With r2SCAN+rVV10, we obtain for the reaction O-H* + Ru(tmm)(CO)3 → O-Ru(CO)3(tmm·H)* (Ru(tmm)(CO)3 = tricarbonyl(trimethylenemethane)ruthenium) at a full inhibitor layer of bis(dimethylamino)dimethylsilane (bound by SiMe2(NMe2)2 + H* → SiC4H12N* + C2H7N; 0.7 per nm²) on methylated amorphous SiO2 (a model of SiOCH), with 2.8 Si-CH3 and 1.4 OH per nm² (1.45 nm² cell) (remark: one patch of a glass that a learned potential made; the slab may have a lower form) a Bader atomic charge of the O atom taking part in the reaction, at the transition state of -1.44 e, a Bader atomic charge of the H atom taking part in the reaction, at the transition state of 0.49 e, a Bader atomic charge of the Ru atom taking part in the reaction, at the transition state of 1.01 e and a Bader atomic charge of the C atom taking part in the reaction, at the transition state of -0.19 e.